First-principles data

Task: estimate the RPBE result for the (001) surface plane of DyNiSb2 (P4/nmm, No. 129).
Answer: adsorption energy of C by RPBE 3.57 eV, adsorption energy of O by RPBE -0.98 eV and adsorption energy of C less that of O by RPBE 4.55 eV